First-principles data

We ran DD-r²SCAN on the V_N–Ge_Ga center in GaN (total magnetization (μB): 0 for q = +2, 1 for q = +1, metastable minimum for q = +1) (remark: the pair isn't bound at some charges) and found that its transition level above valence band (+2/+1) is 2.44 eV and its transition level below conduction band (+2/+1) is 1.25 eV. We ran DFT-r2SCAN on an extra Mo atom in amorphous SiO2 of ordinary density, built by bond switching (mean over cells' lowest sites) (remark: not checked against measurements; the glass is a bond-switching model) and found that its transition level above valence band (+2/+1) is 2.35 eV and its transition level above valence band (+1/0) is 3.74 eV. We ran G₀W₀@r²SCAN + r²SCAN+rVV10 relaxation energies on a Bi_Ga center in GaSb (remark: an unsure finite-size correction; spin-orbit coupling matters here, and is left out; a charge may not be stable; not converged with the cell's size; not checked against measurements) and found that its transition level above valence band (+2/+1) is 0.10 eV. We ran PBEsol on r²SCAN geometries on amorphous TiSi₂O₆ with one added Ni atom (mean over the most stable site of each cell) (remark: not checked against measurements; a learned potential made the glass) and found that its transition level above valence band (+2/+1) is 1.33 eV. When amorphous TiSi₂O₆ with one added Co atom (mean over the most stable site of each cell) is calculated with PBEsol on r²SCAN geometries (remark: not checked against measurements; a learned potential made the glass; charge or spin leaves the guest in some cells), the transition level above valence band (+2/+1) is 1.95 eV. When Li on In's site in InAl3As4 (P-43m) (an ordered alloy) is calculated with r²SCAN with HSE06 band edges (remark: not converged with the cell's size), the transition level above valence band (-1/-2) is 0.61 eV and the transition level below conduction band (-1/-2) is 1.54 eV. We ran DFT-HSE06 on a Bᵢ center in GaP (remark: a charge may not be stable; a lower state may be missing; this method missed its lab check) and found that its transition level above valence band (+3/+1) is 0.06 eV and its transition level below conduction band (+3/+1) is 2.20 eV. We ran HISS on Bi on Si's site next to interstitial Cl in diamond cubic Si (Fd-3m) (net spin 0 μB at charge +2 and 1 μB at charge +1) (remark: one charge is never the lowest (negative U); the pair isn't bound at some charges; this method missed its lab check) and found that its transition level above valence band (+2/+1) is 0.94 eV and its transition level below conduction band (+2/+1) is 0.48 eV. We ran DD-r²SCAN on the S_Ge–Bi_Ge center in Ge (spin state with total moment 1 μB for defect charge 0 and 0 μB for defect charge -1) (remark: it has rearranged away from the named sites; one charge is never the lowest (negative U)) and found that its transition level above valence band (0/-1) is 0.65 eV and its transition level below conduction band (0/-1) is 0.06 eV. When a W_Ge center in argutite (GeO₂) (spin state with total moment 0 μB for defect charge +2 and 1 μB for defect charge +1) is calculated with DFT-r2SCAN (remark: this method missed its lab check), the transition level above valence band (+2/+1) is 0.76 eV and the transition level below conduction band (+2/+1) is 1.74 eV. We ran DFT-HSE06 on Ca on Sn's site in rutile SnO2 (P42/mnm) (net spin 2 μB at charge 0 and 1 μB at charge -1) and found that its transition level above valence band (0/-1) is 0.89 eV and its transition level below conduction band (0/-1) is 1.97 eV. We ran DFT-HSE06 on C on Si's site next to interstitial C in 4H-SiC (P63mc) (in its lowest form at each charge) (remark: not checked against measurements) and found that its transition level above valence band (+2/+1) is 1.11 eV, its pressure coefficient of the transition level's height above the valence band (+2/+1) is 1 meV/GPa and its pressure coefficient of the transition level's depth below the conduction band (+2/+1) is 1 meV/GPa.